Calculations on MgZnSn2O6 [Imm2] with MS1 yield an alloy formation enthalpy from the Amm2 parent compounds ZnSnO$_3$ and MgSnO$_3$ of 0.381 meV/atom.